Simulation summary

1. monoclinic BaSnS2 (P21/c, #14): r2SCAN+rVV10 shear modulus 17 GPa, Young's modulus 44 GPa
2. tetragonal PbGe3 (P-4m2, #115): r2SCAN+rVV10 shear modulus 33 GPa, Young's modulus 83 GPa
3. monoclinic CaAu3Ga3 (P21/m, #11): DFT-r2SCAN shear modulus 22 GPa, Young's modulus 60 GPa
4. CaAl2Si2-type BaCd2As2: DFT-r2SCAN shear modulus 30 GPa, Young's modulus 75 GPa
5. monoclinic Na4CuTeO6 (P2/c, #13): DFT-r2SCAN shear modulus 49 GPa, Young's modulus 121 GPa
6. orthorhombic Ce2Ni2Zn (Immm, #71): DFT-r2SCAN shear modulus 21 GPa, Young's modulus 57 GPa
7. orthorhombic CaY2BeO5 (Pna21, #33): DFT-r2SCAN shear modulus 88 GPa, Young's modulus 223 GPa
8. monoclinic Ag5Au2 (C2/c, #15): DFT-r2SCAN shear modulus 30 GPa, Young's modulus 83 GPa
9. CaCu5-type GdCu5: DFT-r2SCAN shear modulus 46 GPa, Young's modulus 121 GPa
10. tetragonal Y2CdGe2 (P4/mbm, #127): DFT-r2SCAN shear modulus 53 GPa, Young's modulus 130 GPa
11. monoclinic K5AuCl4 (C2/m, #12): r2SCAN+rVV10 shear modulus 10 GPa, Young's modulus 25 GPa
12. rhombohedral Zr3TaN4 (R-3m, #166): DFT-r2SCAN shear modulus 159 GPa, Young's modulus 402 GPa
13. rhombohedral Sr2RhCu (R3m, #160): r2SCAN+rVV10 shear modulus 12 GPa, Young's modulus 32 GPa
14. NiMn2S4 (Fd-3m): DFT-r2SCAN shear modulus 40 GPa, Young's modulus 102 GPa
15. hexagonal Fe2Be3B (P63/mmc, #194): DFT-r2SCAN shear modulus 184 GPa, Young's modulus 412 GPa
16. KBi2 (Fd-3m): r2SCAN+rVV10 shear modulus 10 GPa, Young's modulus 27 GPa